Computed values

crystal  method  remark  result
reaction Ti(C2H5)CpCl2* + H* → TiCpCl2* + C2H6* on Al-terminated Al3Ti(110)  optB88-vdW//rev-vdW-DF2  the same calculation in rev-vdW-DF2 missed its lab check; a bond is so stretched that an adsorbate may be little more than its pieces; the barrier may be far too high, as the path may not begin at the reactant's lowest pose; the path may not begin at the reactant's pose  activation barrier from reactants adsorbed at infinite separation 0.87 eV
an adatom of C on free-standing monolayer phosphorene  r²SCAN+rVV10  the same atoms are lower as another defect; not checked against measurements  binding energy of the free neutral atom to the sheet (positive if bound) 4.66 eV